crystal, symmetry, theory, computed band gap [eV], lab value
LuCo2B2C, I4/mmm, DFT-r2SCAN, 0.0, -
Li2O6TiW, R3, DFT-r2SCAN, 4.1, -
B2Li3, R-3m, r2SCAN+rVV10, 0.0, -
Y2O2(CN2), P63/mmc, DFT-r2SCAN, 4.3, -
BTaTi, Fmmm, DFT-r2SCAN, 0.0, -
CdNa2O4Si, Pmn21, DD-r2SCANH with spin-orbit coupling, 6.0, -
SrBiO2I, I4mm, DFT-r2SCAN, 2.5, -
Mg3Ti5C2O4, R-3m, DFT-r2SCAN, 0.0, -
gamma-GeMg2O4, -, DD-r2SCANH with spin-orbit coupling, 7.1, "GeMg2O4 (spinel, Fd-3m): optical gap = 5.1 eV (film, spectroscopic ellipsometry)"
As4CuGeInSi, I-4, DFT-HSE06, 0.9, -
cubic double perovskite Sr2CdWO6, Fm-3m, an optimally tuned hybrid with spin-orbit coupling, 5.0, -
HSTl, I4/m, DFT-HSE06, 1.4, -
LuO6PaRa2, Fm-3m, DFT-HSE06, 5.4, -
H4S5Sr3, P-3m1, DFT-HSE06, 4.1, -
Cl5Cs2NbS, I4mm, GW (G0W0 from r2SCAN), 4.0, -
K4Pt3, R-3m, DFT-HSE06, 1.0, -